{"compound": "Ti substituting for Ni at the Σ7 (321)[-111] symmetric tilt grain boundary in CsCl-type NiAl", "system": "1.09 solute atoms per nm²", "method": "r2SCAN", "remark": "not checked against measurements", "most-stable-site segregation energy, bulk NiAl same-site reference, negative when bound [eV]": -1.19}